Calculated properties

Within HSE06 ΔSCF on r2SCAN+rVV10 geometries, an N atom (in C6H18N3Sn; bonded to 2 C and Sn; accepting an H bond from O) of the adsorbed product of the step O-H* + Sn(NMe2)4 → O-Sn(NMe2)3* + HNMe2 on (1̄11) face of monoclinic-phase HfO₂ hydroxylated to 2.3 terminal and 2.3 bridging OH nm⁻² with 2.3 coadsorbed H₂O nm⁻² (coverage = 0.76/nm2) (remark: its lab check passed, but had no case like this; the product may have lower forms) is found to have a core-level N 1s binding energy (from the vacuum level of the adsorbate-free surface, calibrated to one measured line) of 402.64 eV.
Within PBEsol ΔSCF on r2SCAN+rVV10 geometries, an N atom (in C4H12HfN2; bonded to 2 C and Hf, and to Zr of the surface) of the adsorbed product of the step O-H* + O-Hf(NMe2)3* → (O)2Hf(NMe2)2* + HNMe2 (earlier: Hf(NMe2)4 binds at O-H and loses NMe2 as HNMe2) on hydroxylated monoclinic ZrO₂ (1̄11) facet with 4.5 μ-OH groups per nm² (coverage = 0.75/nm2) (remark: its lab check passed, but had no case like this; the product may have lower forms) is found to have a core-level N 1s binding energy (from the vacuum level of the adsorbate-free surface, calibrated to one measured line) of 402.78 eV.